First-principles data

Q: What does r2SCAN+rVV10 give for BaAg<sub>2</sub>SiS<sub>4</sub> in I222, No. 23?
A: The wavenumber of the lowest optical phonon at the Γ point is 23 cm^-1, the wavenumber of the highest vibrational mode at the Brillouin zone center with TO–LO splitting is 542 cm^-1 and the highest principal value of the static permittivity tensor ε(0) is 11.8.

Q: What does r2SCAN+U give for NaNi<sub>4</sub>(CO<sub>3</sub>)<sub>3</sub>(OH)<sub>3</sub>·3H<sub>2</sub>O in P6<sub>3</sub>, No. 173?
A: The wavenumber of the lowest optical phonon at the Γ point is 62 cm^-1.